First-principles data

| compound | symmetry | system | method | remark | result |
|---|---|---|---|---|---|
| thermal ALD of PtSi on Si-terminated PtSi(011) (b < a < c setting) using Pt(PF₃)₄ followed by Si₃H₈ | - | doses: 10 Pa for 2 s then 100 Pa for 10 s, with 5 s purges | a mean-field microkinetic model on RPBE//rev-vdW-DF2 (worse than guessing on published processes) | this model missed its lab check; growth from the precursor alone may be false; its growth probably isn't truly self-limited; saturation is unsure, as dense layers rebuild the surface; no growth of PtSi; that may be false, as this functional puts deposition too far uphill | net growth per cycle (GPC) of Pt at 100 °C 0.00 atoms/nm²; net growth per cycle (GPC) of Si at 100 °C 0.00 atoms/nm²; net growth per cycle (GPC) of Pt at 200 °C 0.00 atoms/nm²; net growth per cycle (GPC) of Si at 200 °C 0.00 atoms/nm²; net growth per cycle (GPC) of Pt at 300 °C 0.00 atoms/nm²; net growth per cycle (GPC) of Si at 300 °C 0.00 atoms/nm² |
| an extra K atom in amorphous CaMgSi2O6 | - | charge 0, mean over cells | r²SCAN | a learned potential made the glass; charge or spin leaves the guest in some cells | K Bader charge, initial configuration of migration 0.83 e; M_tot (initial state of migration) 1 Bohr magnetons; minimum K–neighbour separation at the beginning of the migration path 2.59 Å; lattice strain energy of the amorphous network before the migration jump 0.94 eV |
| the reaction MoCl5* → MoCl4* + Cl* on Mo(110) precovered with 10.7 Si per nm² | - | 1.12 nm² cell | harmonic transition-state theory on r²SCAN+rVV10//rev-vdW-DF2 | the same calculation in rev-vdW-DF2 missed its lab check on clean surfaces' barriers; no saddle, as the path falls straight to the products; may be too fast, as any rise to the separated fragments isn't counted | log₁₀ of the surface reaction probability per collision from the gas phase at 300 °C 0.0 |
| HF/Y₂O₃(111) (bixbyite phase, coverage 9.3 nm⁻², clean starting surface) | - | removal of one surface atom as H2O(g), 1.94 nm² surface cell | HSE06//r²SCAN+rVV10 | not checked against measurements; a rebuilt layer, which a real surface needn't reach; an upper bound | removal energy at the easiest site found, with any ligands taken from the surface 0.73 eV |
| pristine NiO(100) surface | - | reaction Ni(CH3COO)* + CH3COOH(g) → Ni(CH3COO)2* + H* (on O) at a top Ni atom (originally bonded to 5 O), 1.38 nm² surface cell | rev-vdW-DF2//r²SCAN+rVV10 | not checked against measurements | energy change on ligand uptake -0.72 eV |
| pristine TiN(100) | - | reaction Ru(PhEt)(Et-chd) → Ru(PhEt)* + Et-chd* (Ru(PhEt)(Et-chd) = (1-ethyl-1,4-cyclohexadiene)(ethylbenzene)ruthenium) at a full inhibitor layer of aniline (bound by aniline → C6H6N* + ½ H2; 4.5 per nm²), less one molecule per cell,, at a gas pressure of 10 Pa, in a 1.78 nm² simulation cell | transition-state theory on r²SCAN+rVV10 | not checked against measurements; a by-product's leaving isn't counted; a higher saddle may lie on the way; from a constrained structure, not a true saddle; its electronic state is in doubt; with estimated vibrations | log10 of the net rate per site in s⁻¹ at 150 °C, ignoring competing reactions -22.2; log10 of the net rate per site in s⁻¹ at 250 °C, ignoring competing reactions -18.2; log10 of the net rate per site in s⁻¹ at 350 °C, ignoring competing reactions -15.5 |
| second transition state in the aqueous cleavage of the B-O bond of BF2-OSi(OH)3 (a cluster model of borosilicate glass) by F⁻ | - | 3 further explicit waters, etchant at 1 mol/L, associative path; at this point: H transfer | ωB97M-V/SMD//B3LYP-D4 | - | B(central)–O(leaving) Wiberg index 0.73; intrinsic atomic orbital (IAO) charge on the B center 0.98 e; IAO atomic charge on the departing O atom -0.94 e |
| CoSi₂ | Fm-3m | fluorite lattice, [100] tensile loading under constant 8 GPa hydrostatic confinement, all other strains free to relax, stress and strain as increments from the hydrostatic preload | r²SCAN | run without spin, though a magnetic state lies lower at the highest stress; past the first instability in r2SCAN | transverse strain ε_[010] under an applied tensile strain of 60% -10.9 %; transverse strain ε_[010] under an applied tensile strain of 62.5% -11.1 %; transverse strain ε_[010] under an applied tensile strain of 65% -11.2 %; transverse strain ε_[010] under an applied tensile strain of 67.5% -11.4 %; transverse strain ε_[010] under an applied tensile strain of 70% -11.4 % |
| orthorhombic Pca2₁ Hf₀.₅Zr₀.₅O₂ | - | (001) epitaxial film, -2% biaxial strain, alloy modeled by one Hf₁₆Zr₁₆O₆₄ SQS, polarization reversal of 32 formula units along the lowest path found without constraints | DFT-LDA | not checked against measurements; the path passes a structure below both polar states | transition-state energy for polarization switching, relative to the initial polar state 31.6 meV per formula unit |
| V_Se–V_Se (adjacent, same plane) in free-standing 1T-ZrSe₂ monolayer | - | - | r²SCAN+rVV10 | depends on the cell's size; not checked against measurements | binding energy of the complex (positive if bound) for neutral defects -0.25 eV |
| Hf₀.₅Zr₀.₅O₂:Si (3.12 cat%) in the monoclinic P21/c phase | - | relaxed lattice parameters and positions (zero stress), one Zr₁₆Hf₁₅SiO₆₄ SQS, no configurational averaging | HSE06 on r²SCAN+rVV10 geometries | not checked against measurements | highest occupied electronic level measured from that of the polar Pca2_1 structure, with energies lined up at the anions 0.05 eV; ΔE_C relative to the polar Pca21 phase (aligned at the anions) -0.19 eV |
| a-Si₃N₄ slab terminated by NH₂ (4.3 nm⁻²) and NH (4.3 nm⁻²) | - | reaction N-H* + HfCp(NMe2)3 → N-Hf(C5H5)(NMe2)2* + HNMe2 (HfCp(NMe2)3 = (cyclopentadienyl)tris(dimethylamido)hafnium) at a full inhibitor layer of butylamine (bound by BuNH2 → C4H11N*; 1.7 per nm²), less one molecule per cell,, 1.16 nm² supercell | r²SCAN+rVV10 | not checked against measurements; a spectator ligand has slipped on or left its metal; its edge-sharing tetrahedra may be unusually reactive; one patch of a glass that a learned potential made; the slab has a lower form | reaction energy before product desorption, relative to the separated reactants -0.91 eV |
| reaction Ti(CH3NCH2)* → Ti* + CH3NCH2* on Si-terminated TiSi(210) (axes b < c < a) | - | - | harmonic transition-state theory on rev-vdW-DF2 | this method missed its lab check on barriers | base-10 logarithm of the forward reaction rate constant in s⁻¹ at 200 °C 0.2; base-10 logarithm of the forward reaction rate constant in s⁻¹ at 300 °C 2.4; base-10 logarithm of the forward reaction rate constant in s⁻¹ at 400 °C 4.0; log10 of the reverse rate coefficient in s⁻¹ per surface site at 300 °C, for unit coverages of the reacting species 9.3 |
| Dy-doped polar orthorhombic Hf₀.₅Zr₀.₅O₂ (Pca2₁) with Dy on 12.5% of cation sites and charge-compensating vacancies on 3.12% of O sites | - | stress-free, single Hf₁₄Zr₁₄Dy₄O₆₂ special quasirandom structure, lowest-barrier path found without constraints for polarization reversal in 32 formula units | GGA-PBEsol | not checked against measurements | transition-state energy for polarization switching, relative to the initial polar state 64.3 meV per formula unit |
| Sc-doped polar orthorhombic Hf₀.₅Zr₀.₅O₂ (Pca2₁) with Sc on 6.25% of cation sites and charge-compensating vacancies on 1.56% of O sites | - | biaxially strained (+1%) (001) film, one Hf₁₅Zr₁₅Sc₂O₆₃ special quasi-random supercell, monodomain state, direction 1 the long axis and direction 3 the polar axis, with P measured from fluorite | r²SCAN+rVV10 | - | frozen-ion piezoelectric stress coefficient e33 0.58 C/m²; e33, ionic part -2.20 C/m²; clamped-ion elastic constant C33 425 GPa |
| tetragonal Hf₀.₅Zr₀.₅O₂ in P42/nmc with Y at 6.25% and Ti at 3.12% of the cation sites and O vacancies at 1.56% of the O sites for charge neutrality | - | relaxed lattice parameters and positions (zero stress), one Zr₁₅Hf₁₄Y₂TiO₆₃ SQS, no configurational averaging | DFT-LDA | not checked against measurements | average high-frequency dielectric constant ε_∞ 5.38 |
| a-SiO₂ (4.1 OH/nm²) | - | reaction O-H* + Hf(NEtMe)4 → O-Hf(NEtMe)3* + HNEtMe (with further changes of bonds; Hf(NEtMe)4 = tetrakis(ethylmethylamido)hafnium), at a gas pressure of 10 Pa, in a 1.45 nm² simulation cell | transition-state theory on rev-vdW-DF2//r²SCAN+rVV10 | not checked against measurements; an upper limit; one patch of a glass that a learned potential made; other bonds change too; the slab has a lower form | Arrhenius activation energy for product desorption into the gas phase at 250 °C 1.09 eV; log10 of the first-order rate constant for desorption of the gaseous product in s⁻¹ at 250 °C 7.5 |
| gas-phase dissociation Ru(MeCp)(dmpd) → Ru(dmpd) + MeCp | - | dmpd: 2,4-dimethylpentadienyl | r²SCAN-D4//ωB97X-D3(BJ) | not checked against measurements | dissociation energy at 0 K 5.16 eV |
| wurtzite ZnO doped with La (8.33% of cation sites), charge-compensated by cation vacancies (4.17% of cation sites) | - | σ = 0, monodomain, single SQS configuration, Zn₄₂La₄O₄₈ | r²SCAN | the same calculation in r2SCAN+rVV10 missed its lab check | piezoelectric coefficient d33 11.5 pm/V; piezoelectric coefficient d31 -5.5 pm/V; piezoelectric coefficient d15 -8.8 pm/V; d33,f (clamped film, along c) 6.28 pm/V |
| gaseous Mo(OH)2⁻ | - | quartet, anion of: dihydroxomolybdenum | ωB97M-V//ωB97X-D3(BJ) | - | ΔE_elec(sextet − quartet) 0.37 eV |
| gaseous Mo(OH)2 | - | name: dihydroxomolybdenum | ωB97M-V//ωB97X-D3(BJ) | - | relative electronic energy of the triplet (quintet = 0) 0.27 eV |
| gaseous SnMe3Ph | - | name: trimethyl(phenyl)tin | r²SCAN-D4//ωB97X-D3(BJ) | not checked against measurements; the ion is at best metastable | EA_ad -0.38 eV; anion vertical electron detachment energy (VEDE) 0.78 eV |
| monoclinic HfO₂ | - | lithium in an interstitial position (Liᵢ), charge state +1 | r²SCAN | - | Li–O distance (4th nearest O atom) 2.09 Å; bond-stretching force constant k between Li and its 4th closest O atom -0.2 eV/Å²; Li–O distance (5th nearest O atom) 2.16 Å; bond-stretching force constant k between Li and its 5th closest O atom -0.6 eV/Å²; nearest-neighbor Li–Hf distance 2.41 Å; Li–Hf stretching force constant for the nearest Hf atom 5.9 eV/Å² |
| BPSG (Si₂₈B₆P₄O₇₅ model, Si:B:P = 14:3:2) | - | one Kr atom, transition state of the bottleneck hop in one glass model, through a ring of 7 Si, 1 B, 3 P and 11 O, centred 2.3 Å from the closest atom of the undistorted host, tightest contact 2.76 Å from guest Kr to host O | r²SCAN+rVV10 | the glass is a bond-switching model | atoms-in-molecules (AIM) charge on krypton 0.02 e; max. glass-atom displacement 0.69 Å; distortion energy of the glass matrix 0.64 eV |
| dissociation of SiI₃N(C(CH₃)(NCH(CH₃)₂))(CH(CH₃)₂)* into SiI₂N(C(CH₃)(NCH(CH₃)₂))(CH(CH₃)₂)* and I* on Co/Si-terminated CoSi(100) | - | - | harmonic transition-state theory on optB88-vdW//rev-vdW-DF2 | the same calculation in rev-vdW-DF2 missed its lab check on barriers; an adsorbate has partly split; a lower, chelated state may have been missed; only an estimate, as no saddle converged | base-10 logarithm of the forward reaction rate constant in s⁻¹ at 200 °C 11.2; base-10 logarithm of the forward reaction rate constant in s⁻¹ at 300 °C 11.4; base-10 logarithm of the forward reaction rate constant in s⁻¹ at 400 °C 11.5 |
| clean rutile TiO₂(110) surface after O → 2 F exchange at 5.2 O sites per nm² | - | reaction O(surface) + F2(g) → 2 F(surface) + 1/2 O2(g), 1.15 nm² surface cell | RPBE//r²SCAN+rVV10 | not checked against measurements; sensitive to the slab's thickness | mean reaction energy between zero coverage and this coverage -4.07 eV |
| (21-30)-plane 180° domain wall of wz-MgTe | - | IDB* inversion domain boundary, kinks every 2½ unit cells, wall step by motion of these kinks | GGA-PBEsol | not checked against measurements | areal energy density of the domain wall 73.8 mJ/m²; DW migration barrier (whole wall, one step) 51.5 mJ/m²; ΔP between the adjacent domains 87.2 μC/cm² |
| Si(100)-(2×1):H with one H per dimer atom | - | reaction H2 → H* + H* (opening one of the surface's Si-Si bonds), 1.18 nm² supercell | r²SCAN+rVV10 | - | H-Si distance at the transition state (a bond that the reaction forms, shorter of two) 1.79 Å; H-Si distance at the transition state (a bond that the reaction forms, longer of two) 2.25 Å; transition-state distance of the cleaved H-H bond 0.88 Å; transition-state distance of the cleaved Si-Si bond 3.15 Å; lower bound on the magnitude of the imaginary vibrational frequency at the transition state 1003 cm^-1; ΔE_ZPE of the transition state with respect to the isolated reactants 0.07 eV |
| clean W(110) surface | - | tetrakis(dimethylamido)molybdenum adsorbed on a full inhibitor layer of butanethiol (bound by BuSH → C4H9* + S* + ½ H2; 2.7 per nm²), less one molecule per cell,, at a gas pressure of 10 Pa, in a 1.48 nm² simulation cell | transition-state theory on rev-vdW-DF2//r²SCAN+rVV10 | not checked against measurements; it binds more strongly between the inhibitors; its electronic state is in doubt; rates may be too high at low temperature; with estimated vibrations | log10 of the equilibrium fractional coverage by the intact molecule at 250 °C, ignoring reactions -5.2 |
| the aqueous cleavage of the Si-O bond of Si(OH)F2-OSiH3 (a cluster model of SiO2) by NH3 | - | 3 further explicit waters, etchant at 1 mol/L, associative path | r²SCAN-D4/SMD//B3LYP-D4 | this method missed its lab check | G(INT3, adduct) − G(separated reactants) at 25 °C 42.6 kJ/mol; TS4 Gibbs energy ΔG referenced to the separate reactants at 25 °C (Si–O bond rupture) 43.5 kJ/mol; Gibbs free energy of the product complex relative to the separated reactants at 25 °C 16.4 kJ/mol |
| gas-phase reaction ZnMe(GeH3) → ZnMe + GeH3 | - | - | PBE0-D3(BJ) | - | reaction enthalpy for bond cleavage at 298 K 275.0 kJ/mol; reaction entropy at 298 K and 1 bar 145 J/(mol K) |
| gas-phase reaction BCl2(OSiMe3) → BCl2 + OSiMe3 | - | - | ωB97M(2)//PBE0-D3(BJ) | not checked against measurements | reaction enthalpy for bond cleavage at 298 K 635.4 kJ/mol |